DFT results

When the added Y atom (originally bonded to 6 F) carrying 1 hfac (the surface has 1 F fewer) on (010) YF₃ with one additional YF₃ unit (1.66 nm² supercell) is calculated with r2SCAN+rVV10, the atomic charge of Y from Bader analysis is 2.37 e, the sum of the Bader charges of the ligands is -0.79 e, the Y atom outward displacement is -0.07 Å, the d_min(Y–surface) is 2.10 Å and the number of unbroken bonds between the Y atom and the surface is 5.